PBE+D3(BJ) gives ordered Ba<sub>0.5</sub>Sr<sub>0.5</sub>O<sub>10</sub> (#89) (uniaxially strained by +1% along [110]) a D(E) averaged from about 0.4 eV below to about 0.4 eV above E<sub>F</sub> of 0.592 states/eV per atom, a strain energy of 0.072 meV per atom and a tension-positive uniaxial stress of 0.331 GPa.

HSE03 predicts that CdSnPbCl6 (P312, No. 149) has a calculated VBM–CBM gap of 2.44 eV.

r²SCAN gives Mn (#229) (remark: not the ground state) a highest spin moment of any atom of 1.125 μ_B. Measurements on Mn (α, I-43m) find an ordered moment of 0.5 μB (for Mn, neutron diffraction).

PBEsol gives ordered GaP<sub>0.5</sub>As<sub>0.5</sub> (#8) ((010) biaxial strain, ε = +1.2%) an a-axis length of 13.34 Å, a lattice parameter b of 3.892 Å, a c lattice constant of 11.26 Å, a density ρ of 4.642 g/cm^3, an average nearest-neighbor distance of 2.375 Å and a shortest P–neighbor distance in the first coordination shell of 2.350 Å.